At the HISS level, orthorhombic Cs2 Ni1 Sb2 (Cmcm) shows a band gap calculated with HISS of 1.54 eV and a calculated E_g^dir − E_g (HISS) of 0.22 eV.